Simulation summary

Compound & Symmetry & System & Theory & Remark & Principal ²⁷Al hyperfine coupling of smallest magnitude [MHz] & Intermediate-magnitude principal component of A(²⁷Al) [MHz] & ²⁷Al principal hyperfine constant A_ii (largest in magnitude) [MHz] \\
\hline
alpha-aluminum oxide & - & Zr_{Al}-F_{O} associate, charge +1, spin 1/2, about C1 symmetry, nucleus: Al with 6 O at 1.83 to 1.98 Å, 3.56 Å from the atom with the most spin & HSE06 & the isotropic part lacks core polarization & 11.6 & 11.7 & 14.4 \\
wurtzite AlN & P63mc & Hf on Al's site next to Y on Al's site, charge -1, spin 1, about Cs symmetry, nucleus: Al with 4 N at 1.80 to 1.92 Å, 3.27 Å from the atom with the most spin, mean of 2 alike & HSE06 & the isotropic part lacks core polarization & 15.7 & 16.7 & 18.8 \\